MgY4Ga3 in P4/mmm, Cd substituting for Mg, 1 in 4; DFT (r2SCAN); D(E) averaged from about 0.4 eV below to about 0.4 eV above E$_F$: 0.506 states/eV per atom
InZn$_{12}$ in I4/mmm, No. 139, Ga replacing Zn (site 3 of 3), x_Ga = 4.17%; BLYP; D(E) averaged from about 0.4 eV below to about 0.4 eV above E$_F$: 0.302 states/eV per atom